HSE run on In3Al2N3P2 in Cm finished: calculated smallest valence-to-conduction band gap at the same k-point = 0.509 eV
DFT-LDA run on (11-20) TlScGeBr6 surface in P312, 14.0 Å thick film finished: calculated smallest valence-to-conduction band gap at the same k-point = 2.675 eV
HSE06+D3 run on C3N2H4I in C2/m, nanosheet, 1L finished: calculated smallest valence-to-conduction band gap at the same k-point = 3.742 eV
GGA-PBEsol run on Zn2HgS2Te in Imm2 (remark: doubtful: the gap is so narrow that the bands may be crossed or inverted) finished: calculated smallest valence-to-conduction band gap at the same k-point = 0.149 eV
HSE06+D3 run on ZrHf3S2Se6 in Pm finished: calculated smallest valence-to-conduction band gap at the same k-point = 1.358 eV
r²SCAN run on AgNa2Cl3 in Immm finished: calculated smallest valence-to-conduction band gap at the same k-point = 3.591 eV
DFT-LDA run on (100) RuPS surface in P21/c, 5.3 Å thick film (remark: doubtful: the gap is so narrow that the bands may be crossed or inverted) finished: calculated smallest valence-to-conduction band gap at the same k-point = 0.036 eV
HSE12s+SOC run on Hf2ZrS4Te2 in C2/m, sheet, 1 layer finished: calculated smallest valence-to-conduction band gap at the same k-point = 0.677 eV
HSEsol run on (010) ZnHgMgS3 surface in Imm2, 4.0 Å thick film finished: calculated smallest valence-to-conduction band gap at the same k-point = 2.950 eV
HSE run on (100) Ga2In2S5Se surface in C2, 18.6 Å thick film (remark: doubtful: the cells may differ in a second way, such as a distortion that only some of them made, so their differences needn't come from the stated change) finished: calculated smallest valence-to-conduction band gap at the same k-point = 1.939 eV
WC run on SnAlBaH, slab cut parallel to the (11-20) plane, thickness ≈ 11 Å, indices referred to the ordered cell finished: calculated smallest valence-to-conduction band gap at the same k-point = 0.546 eV
HSE run on (100) ZnAcPO surface in P4/nmm, 10.2 Å thick film finished: calculated smallest valence-to-conduction band gap at the same k-point = 1.810 eV
v2-sregTM run on Rb2MgFeH6 in P-3m1, (11-20) surface, 9.0 Å film finished: calculated smallest valence-to-conduction band gap at the same k-point = 0.651 eV
r²SCAN run on (100) Zn4CdO5 surface in I-4, 3.7 Å thick film finished: calculated smallest valence-to-conduction band gap at the same k-point = 1.764 eV
HSEsol run on (11-20) SnSrS3 surface in R-3, 10.2 Å thick film finished: calculated smallest valence-to-conduction band gap at the same k-point = 1.931 eV
HISS run on (010) Sr2GeO4 surface in Fddd, 10.4 Å thick film finished: calculated smallest valence-to-conduction band gap at the same k-point = 4.982 eV
HSEsol run on Sb6Se2Te7 in Cm, nanosheet, 2 layers thick finished: calculated smallest valence-to-conduction band gap at the same k-point = 0.713 eV
HISS+SOC run on (010) ZrLa2MgO6 surface in P21/c, 5.8 Å thick film finished: calculated smallest valence-to-conduction band gap at the same k-point = 5.140 eV
HSE06+D3 run on Zr3HfS8 in R-3m, nanosheet, 2 layers thick finished: calculated smallest valence-to-conduction band gap at the same k-point = 1.871 eV
HSE run on (001) ZrCu4S4 surface in I-42m, 10.7 Å thick film finished: calculated smallest valence-to-conduction band gap at the same k-point = 2.534 eV
PBE0@PBE run on matlockite-type BiOCl finished: calculated smallest valence-to-conduction band gap at the same k-point = 4.821 eV; vs lab value: smallest direct gap 3.5 eV (298 K, optical absorption)
HSE run on (010) Sr2SiO4 surface in P21/m, 14.2 Å thick film finished: calculated smallest valence-to-conduction band gap at the same k-point = 5.046 eV
HISS run on (100) SnFr2I4 surface in I4/mmm, 15.3 Å thick film finished: calculated smallest valence-to-conduction band gap at the same k-point = 1.919 eV
GGA-PBEsol run on (101) TlSe-type InKS2 surface in I4/mcm, 12.6 Å thick film finished: calculated smallest valence-to-conduction band gap at the same k-point = 2.162 eV